Calculated properties

## orthorhombic Y₂AuSe [Cmcm]
r2SCAN meta-GGA results
resistivity times mean free path along worst axis: 65.6 ×10⁻¹⁶ Ω m²

## monoclinic BaV(PO₄)₂ [C2/m]
r²SCAN+U results
gap slope with pressure: 13.3 meV/GPa
calculated gap slope with log volume: -0.81 eV
calculated least direct gap slope with log volume: -0.36 eV
log moment slope with log volume: 0.29
hydrostatic bulk modulus: 60.9 GPa

## RbKF6 [C2/m]
r2SCAN meta-GGA results
nearest neighbours (F–F): 1.82 Å
nearest neighbours (K–F): 2.61 Å
nearest neighbours (Rb–F): 2.73 Å

## hexagonal Y₅Ni₃ [P6₃/mcm]
r2SCAN meta-GGA results
states at the Fermi level: 0.96 per eV per atom

## CrCo4Al5 [P4/mmm]
r2SCAN meta-GGA results
volume: 12.1 Å³ per atom

## tetragonal Bi₂ScO₄Cl [P4/mmm]
r2SCAN meta-GGA results
nearest neighbours (Bi–O): 2.20 Å
nearest neighbours (Sc–O): 2.27 Å
nearest neighbours (Bi–Cl): 3.35 Å

## tetragonal KSr₂BiF₈ [I4/mmm]
r2SCAN meta-GGA results
hole mass (in the ab plane): 3.6 m_e
hole mass (along c): 44 m_e

## tetragonal Na₂RhP₂ [P4/mbm]
r2SCAN meta-GGA results
calculated band gap: 0.00 eV

## triclinic C₁₇H₂₀F₂N₄O₃S [P1]
r²SCAN+rVV10 results
elastic constant (C24): -13.6 GPa
elastic constant (C25): -3.2 GPa
elastic constant (C26): 0.1 GPa
elastic constant (C34): -10.0 GPa
elastic constant (C35): -2.6 GPa
elastic constant (C36): 3.5 GPa

## hexagonal LaAg₂In [P6₃/mmc]
r2SCAN meta-GGA results
states at the Fermi level: 0.71 per eV per atom

## tetragonal RbSrF₃ [P4/mbm]
r2SCAN meta-GGA results
nearest neighbours (Sr–F): 2.39 Å
nearest neighbours (Rb–F): 2.90 Å

## orthorhombic LaAuZn₂ [Cmcm]
r2SCAN meta-GGA results
colour CIELAB (L*): 82
colour CIELAB (a*): -5
colour CIELAB (b*): 4
colour CIELAB (C*): 7